First-principles data

crystal	method	d_min(adatom–Ir) at the lowest-energy adsorption site [Å]	adatom z coordinate at its ground-state site, with the clean surface's topmost atom at z = 0 [Å]	Bader charge at the lowest-energy site [e]	unsigned Hirshfeld spin moment of the adatom in its ground-state adsorption site [μ_B]
a single O adatom on Ir(100)	r²SCAN+rVV10	1.91	1.36	-0.78	0.00